Simulation summary

C-doped monoclinic HfO₂ (P21/c) with C on 3.12% of anion sites and charge-compensating vacancies on 3.12% of O sites, fully relaxed Hf₃₂C₂O₆₀ supercell by r²SCAN+rVV10 => monoclinic angle 99.8 degrees, volume per cation site 34.61 Å³
HfO₂:Sr,W (6.25 and 6.25 cat%, respectively) in the monoclinic P21/c phase, fully relaxed Hf₂₈Sr₂W₂O₆₄ supercell, one special quasi-random structure by r²SCAN+rVV10 => monoclinic angle 99.0 degrees, volume per cation site 34.68 Å³